Computed values

r2SCAN meta-GGA predicts that triclinic As$_{2}$Cd$_{2}$CuO$_{8}$ (space group P$\bar{1}$) has a lowest zone-centre optic mode frequency (negative when imaginary) of 70.78 cm-1.